Crystal & Symmetry & System & Method & Remark & Result \\
\hline
WMo3P6SbAs & Cm & - & PBEsol+DMFT & - & largest paramagnetic-state d-shell local moment at long times 0.087 μ_B; largest unscreened (instantaneous) d-shell local moment 1.711 μ_B; mass enhancement m*/m 1.062 \\
SrCaNb2O6 & I-42m & (100) surface, 5.6 Å film & PBEsol+DMFT & - & largest paramagnetic-state d-shell local moment at long times 0.504 μ_B; largest unscreened (instantaneous) d-shell local moment 1.510 μ_B; mass enhancement m*/m 1.568 \\
Fe3 Ge2 Mn3 & #187 & - & PBEsol+DMFT & - & largest paramagnetic-state d-shell local moment at long times 2.727 μ_B; largest unscreened (instantaneous) d-shell local moment 3.140 μ_B \\
(010)-oriented Na2 Ni2 S4 Ti1 surface & #12 & 3.5 Å slab & PBEsol+DMFT & - & largest paramagnetic-state d-shell local moment at long times 0.977 μ_B; largest unscreened (instantaneous) d-shell local moment 1.499 μ_B \\
(110)-oriented Br2 Cs2 I4 Nb1 surface & #12 & 6.8 Å slab & PBEsol+DMFT & - & largest paramagnetic-state d-shell local moment at long times 0.990 μ_B; largest unscreened (instantaneous) d-shell local moment 1.718 μ_B \\
D022 VPt3 & - & gold incorporated on the platinum sublattice (site 1 of 2), sublattice concentration 1/24 & PBEsol+DMFT & - & largest paramagnetic-state d-shell local moment at long times 0.756 μ_B; largest unscreened (instantaneous) d-shell local moment 2.013 μ_B \\
Ti5Zn4Al & P4/mmm & (110) surface, 4.0 Å film & PBEsol+DMFT & - & largest paramagnetic-state d-shell local moment at long times 0.868 μ_B; largest unscreened (instantaneous) d-shell local moment 1.897 μ_B; mass enhancement m*/m 1.949 \\
S4 V1 W1 & #8 & - & PBEsol+DMFT & - & largest paramagnetic-state d-shell local moment at long times 0.287 μ_B; largest unscreened (instantaneous) d-shell local moment 1.798 μ_B; mass enhancement m*/m 1.198 \\
(110)-oriented CrCo2Ge Heusler alloy surface & - & 4.0 Å slab & PBEsol+DMFT & - & largest paramagnetic-state d-shell local moment at long times 3.187 μ_B; largest unscreened (instantaneous) d-shell local moment 3.523 μ_B \\
N1 Ni6 Pd2 & #225 & - & PBEsol+DMFT & - & largest paramagnetic-state d-shell local moment at long times 0.291 μ_B; largest unscreened (instantaneous) d-shell local moment 1.072 μ_B; mass enhancement m*/m 1.917 \\
Ga1 Mn1 Ni2 & #139 & - & PBEsol+DMFT & - & largest paramagnetic-state d-shell local moment at long times 3.347 μ_B; largest unscreened (instantaneous) d-shell local moment 3.537 μ_B \\
L21 MnCo2Al & - & magnesium incorporated on the manganese sublattice, sublattice concentration 1/8 & PBEsol+DMFT & - & largest paramagnetic-state d-shell local moment at long times 3.270 μ_B; largest unscreened (instantaneous) d-shell local moment 3.489 μ_B \\
Co1 Fe3 Sn4 & #229 & - & PBEsol+DMFT & not the ground state & largest paramagnetic-state d-shell local moment at long times 0.750 μ_B; largest unscreened (instantaneous) d-shell local moment 1.815 μ_B; mass enhancement m*/m 2.203 \\
ordered Fe3Ge0.5Si0.5 & #123 & neutral silicon vacancy defect, 32-atom supercell & PBEsol+DMFT & - & largest paramagnetic-state d-shell local moment at long times 1.912 μ_B; largest unscreened (instantaneous) d-shell local moment 2.389 μ_B \\
Al3 Fe2 Pt1 & #123 & - & PBEsol+DMFT & - & largest paramagnetic-state d-shell local moment at long times 0.339 μ_B; largest unscreened (instantaneous) d-shell local moment 1.632 μ_B; mass enhancement m*/m 1.437 \\
Cr1 F6 Hg1 & #148 & neutral argon interstitial, 32-atom supercell & PBEsol+DMFT & - & largest paramagnetic-state d-shell local moment at long times 2.866 μ_B; largest unscreened (instantaneous) d-shell local moment 3.011 μ_B \\
γ-MoC & P-6m2 & - & PBEsol+DMFT & - & largest paramagnetic-state d-shell local moment at long times 0.085 μ_B; largest unscreened (instantaneous) d-shell local moment 1.703 μ_B \\
Al3 Cu1 Ti2 & #194 & - & PBEsol+DMFT & - & largest paramagnetic-state d-shell local moment at long times 0.383 μ_B; largest unscreened (instantaneous) d-shell local moment 1.687 μ_B \\
RuPt2 & I4/mmm & neutral H interstitial, 27-atom cell & PBEsol+DMFT & - & largest paramagnetic-state d-shell local moment at long times 0.307 μ_B; largest unscreened (instantaneous) d-shell local moment 1.619 μ_B \\
(010)-oriented Ag2 Fe1 La5 surface & #55 & 12.2 Å slab & PBEsol+DMFT & - & largest paramagnetic-state d-shell local moment at long times 0.127 μ_B; largest unscreened (instantaneous) d-shell local moment 1.708 μ_B; mass enhancement m*/m 1.031 \\
Ag3 Mn1 Se4 & #121 & - & PBEsol+DMFT & - & largest paramagnetic-state d-shell local moment at long times 3.156 μ_B; largest unscreened (instantaneous) d-shell local moment 3.460 μ_B \\
Al1 Mg2 S8 Ti3 & #166 & neutral sulfur vacancy defect (next to 1 Al, 1 Mg and 2 Ti), 28-atom supercell & PBEsol+DMFT & - & largest paramagnetic-state d-shell local moment at long times 0.922 μ_B; largest unscreened (instantaneous) d-shell local moment 1.697 μ_B \\
C3 Cr2 N1 Ti2 & #166 & neutral carbon vacancy defect (next to 6 Cr), 32-atom supercell & PBEsol+DMFT & - & largest paramagnetic-state d-shell local moment at long times 0.993 μ_B; largest unscreened (instantaneous) d-shell local moment 2.101 μ_B \\
Co1 I1 S1 & #12 & nanosheet, 1L & PBEsol+DMFT & - & largest paramagnetic-state d-shell local moment at long times 0.019 μ_B; largest unscreened (instantaneous) d-shell local moment 1.321 μ_B \\